DFT results

Within r2SCAN+rVV10, a freestanding HfO2 membrane with (101) faces and 8 cation layers, derived from the polar oIII polymorph (Pca2_1) (bulk P along [001], H2O surface density of 5 per 36 Å² on each of the two faces) (remark: this method missed its lab check; includes the effect of the field from its faces' net charge; it may have no barrier to the lower form; only metastable) is found to have an energy change from the bare film (per H2O taken up, negative if favorable) of -1.336 eV.
A Co_i-B_Si pair in c-silicon (charge 0, spin 1, about C3v symmetry, nucleus: Si with 4 Si at 2.36 to 2.39 Å and 1 Co at 2.79 Å, 2.79 Å from the atom with the most spin, mean of 3 alike) was studied in HSE06 (remark: the isotropic part lacks core polarization), where its isotropic ²⁹Si hyperfine coupling a equals -11.8 MHz and its axial ²⁹Si hyperfine coupling b (A∥ = a + 2b) equals -0.86 MHz.